DFT results

* free pair of neutral manganese and iridium atoms, lowest-energy state found, zero impact parameter, as a function of c.m. collision energy: scalar-relativistic r2SCAN (remark: not checked against measurements) minimum interatomic separation R_min in a collision at 300 eV 0.852 Å, minimum interatomic separation R_min in a collision at 1000 eV 0.643 Å, minimum interatomic separation R_min in a collision at 3000 eV 0.4651 Å